DFT results

| Crystal | Symmetry | System | Functional | Remark | Isotropic part of the ¹³⁹La hyperfine tensor [MHz] | Lanthanum-139 axial hyperfine parameter b (with A∥ = a + 2b) [MHz] |
|---|---|---|---|---|---|---|
| hexagonal La2O3 | P-3m1 | Ge on La's site next to interstitial O, charge +2, spin 1/2, about C1 symmetry, nucleus: La with 7 O at 2.34 to 2.81 Å, 4.78 Å from the atom with the most spin | r2SCAN on HSE06 geometries | the isotropic part lacks core polarization | 10.4 | 2.29 |